First-principles data

With transition-state theory on r²SCAN+rVV10 (no better than guessing on published processes), we obtain for the initial uptake of (cyclopentadienyl)trimethoxohafnium with no inhibitor on Si(100)-(2×1), with one H on each dimer atom versus amorphous SiO2 with 4.1 OH per nm² (precursor at 10 Pa) (remark: this method missed its lab check on sticking probabilities; first steps on ideal surfaces, not a film's selectivity; one patch of a glass that a learned potential made; the limits are for a further step that takes 1 s or no time; the slab has a lower form; this approach missed its lab check on selectivity) a lower limit of log10 of the uptake rate on H-terminated Si over that on SiO2 (150 °C) of -16.3, a lower limit of log10 of the uptake rate on H-terminated Si over that on SiO2 (250 °C) of -14.7, a lower limit of log10 of the uptake rate on H-terminated Si over that on SiO2 (350 °C) of -13.0, a upper limit of log10 of the uptake rate on H-terminated Si over that on SiO2 (150 °C) of -10.7, a upper limit of log10 of the uptake rate on H-terminated Si over that on SiO2 (250 °C) of -10.2 and a upper limit of log10 of the uptake rate on H-terminated Si over that on SiO2 (350 °C) of -9.3.